DFT results

Crystal  Space group  System  Method  Remark  Result
VTaCSe2  -  Br incorporated on the Se sublattice (next to 3 Ta) in a sheet, 25% Br  DFT-HSE06  -  DOS within ~0.4 eV of EF 0.233 states/eV per atom
Ga7AlTe4Se4  P3m1  Si substituting for Ga (site 5 of 7), 1 in 21  MACE-MPA-0 (machine-learned potential)  doubtful: it includes the strain energy of another functional's geometry  energy of substitution 0.56 eV